| Crystal | Space group | System | Method | Result |
|---|---|---|---|---|
| Ba2CoAuN | P4/mmm, No. 123 | - | LDA | formation energy per atom -0.75 eV atom⁻¹ |
| 4H-ZnS | P63mc | +2.4% uniaxial strain along [11-20], other dimensions held | AM05 | E(ε) − E(0) 4.058 meV atom⁻¹; uniaxial stress (tension positive) 2.871 GPa |
| YZrIn | P63/mmc, No. 194 | - | HSE | V/N 25.2 Å³/atom |
| Pt2Co5NiGe4 | Fmm2, No. 42 | - | GGA-PBEsol | V/N 12.7 Å³/atom |